Computed values

Crystal & Space group & Theory & Remark & Result \\
\hline
Cu₂La₃Zn₇ & C2/m, No. 12 & DFT-PBEsol & doubtful: it relaxed to a cell whose proportions differ from the given one's by over 8% & E_form -0.28 eV/atom \\
WPt3Ag2 & P4/mmm & EAM (force field) & - & atomic volume 15.8 Å³/atom \\